MgSn2O3 (P2_1/m), (010)-oriented surface, 6.0-Å-thick slab | MACE-MPA-0 (machine-learned potential) | specific surface energy: 0.53 J/m^2
MgNi2Ga (Fm-3m), (110)-oriented surface, 8.3-Å-thick slab | r2SCAN+rVV10 (remark: doubtful: it includes the strain energy of another functional's geometry) | specific surface energy: 1.53 J/m^2
m-lithium zirconium oxide, (010)-oriented surface, 9.1-Å-thick slab | BLYP (remark: doubtful: it includes the strain energy of another functional's geometry) | specific surface energy: 2.16 J/m^2
ScAlN2 (P-6m2), (11-20)-oriented surface, 3.5-Å-thick slab | LDA | specific surface energy: 1.66 J/m^2
Ta3Mo2 (Fmmm), (010)-oriented surface, 6.9-Å-thick slab | PBEsol | specific surface energy: 2.85 J/m^2
LaAgAl3 (I4mm), (100)-oriented surface, 6.6-Å-thick slab | PBE | specific surface energy: 1.13 J/m^2
dinickel boride (I4/mcm), (100)-oriented surface, 4.9-Å-thick slab | r2SCAN | specific surface energy: 2.86 J/m^2
Li3Al2GaO6 (C2/m), (010)-oriented surface, 12.8-Å-thick slab | r2SCAN+D4 | specific surface energy: 2.39 J/m^2